First-principles data

hexagonal ZrBeB [P-6m2, hexagonal] by r²SCAN => bulk modulus 177 GPa
tetragonal Pt<sub>5</sub>AlP [P4/mmm, tetragonal] by r²SCAN => bulk modulus 241 GPa
tetragonal Li<sub>2</sub>SrSnSe<sub>4</sub> [I-42m, tetragonal] by DD-RSH-CAM with spin-orbit coupling => calculated excess of the least direct gap over the band gap by DD-RSH-CAM 0.00 eV
NaTcO4 [P21/c] by r2SCAN+rVV10 => shear modulus 10 GPa, Young's modulus 26 GPa
rutile-type RhO<sub>2</sub> by r²SCAN => shear modulus 88 GPa, Young's modulus 236 GPa
K2BiF5 [Pnma] by r2SCAN+rVV10 => shear modulus 15 GPa, Young's modulus 39 GPa
tetragonal LaMnRhSi<sub>2</sub> [I-4m2, tetragonal] by r²SCAN => formation energy -0.88 eV per atom
CsCl-type CaHg (110) surface by r²SCAN => surface energy 0.69 J/m²